Simulation summary

| formula | lab value | functional | lattice constant a [Å] | lattice constant c [Å] |
|---|---|---|---|---|
| 8H hexagonal perovskite LiBa₄Ta₃O₁₂ | a = 5.802, c = 19.085 Å (8H perovskite) | r2SCAN+rVV10 | 5.777 | 19.058 |